{"formula": "Al3O3N in non-crystalline form", "case": "reaction Al-O + NH3 → Al-NH2 + H-O of one molecule with one Al-O bond, at one 1.78 Å bond picked for a low transition state and for a low product, with the attacked Al bonded to 4 O and 1 N, and the leaving O to 3 Al at angles of 131° and 134° to the bond", "xc": "PBE0-D3(BJ) on r2SCAN+rVV10 geometries", "remark": "not checked against measurements; a learned potential made the glass; other bonds change too; the search is unsure in glasses with a metal", "energy of the molecule beside the bond before it reacts (relative to the free gas and the empty glass) [eV]": 0.24}
{"formula": "amorphous GeSe2", "case": "reaction Se-Se + HBr → Se-Br + H-Se of one molecule with one Se-Se bond, at one 2.34 Å bond picked for a low transition state and for a low product, with the attacked Se bonded to 1 Se and 1 Ge, and the leaving Se to 1 Se and 1 Ge at an angle of 101° to the bond", "xc": "rev-vdW-DF2 on r2SCAN+rVV10 geometries", "remark": "not checked against measurements; a learned potential made the glass; counted from a lower form of the glass", "energy of the molecule beside the bond before it reacts (relative to the free gas and the empty glass) [eV]": -0.50}
{"formula": "amorphous InGaZnO4", "case": "reaction Ga-O + H2O → Ga-OH + H-O of one molecule with one Ga-O bond, at one 1.84 Å bond picked as typical, with the attacked Ga bonded to 4 O, and the leaving O to 2 Ga and 1 Zn at angles of 118° and 122° to the bond", "xc": "r2SCAN+rVV10", "remark": "not checked against measurements; a learned potential made the glass; other bonds change too; the search is unsure in glasses with a metal; includes a lasting rearrangement of the glass", "energy of the molecule beside the bond before it reacts (relative to the free gas and the empty glass) [eV]": 1.12}
{"formula": "La2Hf2O7 in non-crystalline form", "case": "reaction La-O + H2O → La-OH + H-O of one molecule with one La-O bond, at one 2.5 Å bond picked for a low product, with the attacked La bonded to 7 O, and the leaving O to 2 Hf and 1 La at angles of 105° and 108° to the bond", "xc": "PBE0-D3(BJ) on r2SCAN+rVV10 geometries", "remark": "not checked against measurements; a learned potential made the glass; other bonds change too; the search is unsure in glasses with a metal; the energy may include a settling of the glass", "energy of the molecule beside the bond before it reacts (relative to the free gas and the empty glass) [eV]": -0.30}
{"formula": "organosilicate glass (SiCOH) with CH2 as a quarter of its bridges (modelled as Si32C16O48H32)", "case": "reaction Si-O + H2S → Si-SH + H-O of one molecule with one Si-O bond, at one 1.62 Å bond picked as typical, with the attacked Si bonded to 3 O and 1 C, and the leaving O to 2 Si at an angle of 133° to the bond", "xc": "rev-vdW-DF2 on r2SCAN+rVV10 geometries", "remark": "not checked against measurements; the glass is a bond-switching model", "energy of the molecule beside the bond before it reacts (relative to the free gas and the empty glass) [eV]": -0.58}
{"formula": "a-Si:H with 10 at.% H (H12Si108 model)", "case": "reaction Si-H + NH3 → Si-NH2 + H2 of one molecule with one Si-H bond, at one 1.5 Å bond picked as typical, with the attacked Si bonded to H at 1.50, Si at 2.35, Si at 2.36 and Si at 2.36 Å, and the leaving H to 1 Si", "xc": "rev-vdW-DF2 on r2SCAN+rVV10 geometries", "remark": "not checked against measurements; a learned potential made the glass; some cells of the glass have a lower form", "energy of the molecule beside the bond before it reacts (relative to the free gas and the empty glass) [eV]": 1.17}
{"formula": "amorphous SiOₓ with x = 1.5 (modelled as Si44O66)", "case": "reaction Si-O + HCl → Si-Cl + H-O of one molecule with one Si-O bond, at one 1.66 Å bond picked for a low transition state, with the attacked Si bonded to 3 O and 1 Si, and the leaving O to 2 Si at an angle of 121° to the bond", "xc": "PBE0-D3(BJ) on r2SCAN+rVV10 geometries", "remark": "not checked against measurements; the glass is a bond-switching model", "energy of the molecule beside the bond before it reacts (relative to the free gas and the empty glass) [eV]": -0.07}
{"formula": "Ga2O3 in non-crystalline form", "case": "reaction Ga-O + H2S → Ga-SH + H-O of one molecule with one Ga-O bond, at one 2.01 Å bond picked as typical, with the attacked Ga bonded to 6 O, and the leaving O to 3 Ga at angles of 107° and 131° to the bond", "xc": "r2SCAN on r2SCAN+rVV10 geometries", "remark": "not checked against measurements; a learned potential made the glass; other bonds change too; the search is unsure in glasses with a metal", "energy of the molecule beside the bond before it reacts (relative to the free gas and the empty glass) [eV]": 2.88}
{"formula": "As2Se3 in non-crystalline form", "case": "reaction As-Se + HCl → As-Cl + H-Se of one molecule with one As-Se bond, at one 2.43 Å bond picked for a low transition state and for a low product, with the attacked As bonded to 3 Se, and the leaving Se to 2 As at an angle of 88° to the bond", "xc": "PBE0-D3(BJ) on r2SCAN+rVV10 geometries", "remark": "not checked against measurements; a learned potential made the glass", "energy of the molecule beside the bond before it reacts (relative to the free gas and the empty glass) [eV]": -0.13}
{"formula": "ZrO2 in non-crystalline form", "case": "reaction Zr-O + H2S → Zr-SH + H-O of one molecule with one Zr-O bond, at one 2.18 Å bond picked as typical, with the attacked Zr bonded to 7 O, and the leaving O to 3 Zr at angles of 102° and 103° to the bond", "xc": "rev-vdW-DF2 on r2SCAN+rVV10 geometries", "remark": "not checked against measurements; a learned potential made the glass; other bonds change too; the search is unsure in glasses with a metal", "energy of the molecule beside the bond before it reacts (relative to the free gas and the empty glass) [eV]": 3.43}
{"formula": "a-SiBCN containing 8 at.% H (Si28B24N54C8H10 cell)", "case": "reaction B-N + HBr → B-Br + H-N of one molecule with one B-N bond, at one 1.47 Å bond picked for a low product, with the attacked B bonded to 3 N, and the leaving N to 3 B at angles of 96° and 118° to the bond", "xc": "r2SCAN on r2SCAN+rVV10 geometries", "remark": "not checked against measurements; the glass is a bond-switching model; this glass's gap and easiest reactions may be those of defects", "energy of the molecule beside the bond before it reacts (relative to the free gas and the empty glass) [eV]": 0.01}
{"formula": "amorphous La2O3", "case": "reaction La-O + H2 → La-H + H-O of one molecule with one La-O bond, at one 2.44 Å bond picked for a low transition state, with the attacked La bonded to 6 O, and the leaving O to 4 La at angles of 90°, 119° and 137° to the bond", "xc": "r2SCAN on r2SCAN+rVV10 geometries", "remark": "not checked against measurements; a learned potential made the glass; the search is unsure in glasses with a metal", "energy of the molecule beside the bond before it reacts (relative to the free gas and the empty glass) [eV]": 0.13}
{"formula": "Hf2Si2O5N2 in non-crystalline form", "case": "reaction Si-O + HBr → Si-Br + H-O of one molecule with one Si-O bond, at one 1.67 Å bond picked as typical, with the attacked Si bonded to 2 O and 2 N, and the leaving O to 2 Si at an angle of 129° to the bond", "xc": "r2SCAN on r2SCAN+rVV10 geometries", "remark": "not checked against measurements; a learned potential made the glass; other bonds change too; the search is unsure in glasses with a metal", "energy of the molecule beside the bond before it reacts (relative to the free gas and the empty glass) [eV]": 2.37}
{"formula": "a-C:H with a hydrogen content of 36 at.% (simulation cell C96H54)", "case": "reaction C=C + NH3 → C(NH2)-CH of one molecule with one C=C bond, at one 1.35 Å bond picked as typical, with the attacked C bonded to 3 C, and the double bond's other C to 1 H and 2 C at angles of 120° and 124° to the bond", "xc": "r2SCAN on r2SCAN+rVV10 geometries", "remark": "not checked against measurements; the glass is a bond-switching model", "energy of the molecule beside the bond before it reacts (relative to the free gas and the empty glass) [eV]": -0.22}
{"formula": "amorphous HfAl2O5", "case": "reaction Al-O + H2 → Al-H + H-O of one molecule with one Al-O bond, at one 1.8 Å bond picked for a low transition state, with the attacked Al bonded to 4 O, and the leaving O to 3 Al at angles of 120° and 131° to the bond", "xc": "PBE0-D3(BJ) on r2SCAN+rVV10 geometries", "remark": "not checked against measurements; a learned potential made the glass; other bonds change too; the search is unsure in glasses with a metal; includes a lasting rearrangement of the glass", "energy of the molecule beside the bond before it reacts (relative to the free gas and the empty glass) [eV]": 0.43}
{"formula": "amorphous Al2SiO5", "case": "reaction Al-O + H2 → Al-H + H-O of one molecule with one Al-O bond, at one 1.74 Å bond picked as typical, with the attacked Al bonded to 4 O, and the leaving O to 3 Al at angles of 100° and 129° to the bond", "xc": "r2SCAN on r2SCAN+rVV10 geometries", "remark": "not checked against measurements; a learned potential made the glass; the search is unsure in glasses with a metal", "energy of the molecule beside the bond before it reacts (relative to the free gas and the empty glass) [eV]": 1.19}